Q: What does r2SCAN-L give for ZrTiPd2Si2 (#160) ((11-20)-plane biaxial strain: +2.4%) (remark: doubtful)?
A: The average electron effective mass is 1.25 m_e.

Q: What does PET-OMat-S (machine-learned potential) give for Ce2Pt4ZnAl3 (#115)?
A: The E_f is -0.99 eV per atom.

Task: estimate the PBEsol result for ε-cobalt (#213) ((001)-plane biaxial strain: -1.2%).
Answer: magnetization M 1.60 μB/atom
When unstrained Co (P63/mmc) is measured, the saturation moment per atom is 1.72 μB (bulk).

Task: estimate the HSE06 result for RbCaRhF6 (#216).
Answer: ρ 4.361 g/cm^3, nearest-neighbor distance averaged over all atoms 2.155 Å, unit-cell parameter a 8.050 Å and mean distance d_avg of the 12 nearest atoms from the Ca site 2.847 Å

Task: estimate the LDA result for Nb2Co3Al (P4/mmm) (+3% biaxial strain in the (110) plane).
Answer: theoretical band-gap energy 0.00 eV

Task: estimate the LDA result for SnVS2Se2 (#164).
Answer: lowest optical phonon frequency at Γ (imaginary shown as negative) 33.41 1/cm

Task: estimate the PET-MAD-S 1.6 (machine-learned potential) result for K2MgGeS4 (#121).
Answer: V/N 24.0 A^3/atom

Task: estimate the PET-OMat-S (machine-learned potential) result for Ga3Al3N4P2 (#156) (-3% uniaxial strain parallel to [11-20]).
Answer: energy relative to the unstrained structure 7.214 meV per atom and uniaxial tensile stress (negative in compression) -5.408 GPa

Q: What does PBEsol+SOC give for Pu3Ge (#99)?
A: The magnetization M is 0.00 μB/atom.

Task: estimate the rVV10 result for C4H10Se (#4).
Answer: orientationally averaged effective hole mass (harmonic average) 4.850 m_e

Q: What does r2SCAN give for CaPt2AlSn (#129) (+2% uniaxial strain parallel to [110])?
A: The V/N is 20.4 A^3/atom.

Task: estimate the r2SCAN result for ScBiSb2S3Te3 (#6).
Answer: optical reflectance for 589 nm light 51.49 %, refractive index n (λ = 589 nm) 5.029, extinction coefficient at 589 nm 2.263, refractive index n (λ = 193 nm) 0.987 and extinction coefficient at 193 nm 1.665